Simulation summary

ordered Hf$_{0.75}$Zr$_{0.25}$C (#123); r2SCAN+rVV10+SOC; average DOS within approximately ±0.4 eV of the Fermi level: 0.125 states/eV per atom
SrCaO2 (P4/mmm), (110) surface, 22.3 Å film; rigid-ion Morse (force field); surface formation energy: 0.6 J/m²
CrMo$_2$HfN$_4$ (#6), neutral Hf vacancy defect (site 2 of 2), relative to the pure elements, supercell of 32 atoms; MACE-MPA-0 (machine-learned potential); defect formation energy: 1.2 eV
La$_2$OS$_2$ (#36); r²SCAN; calculated band gap: 2.5 eV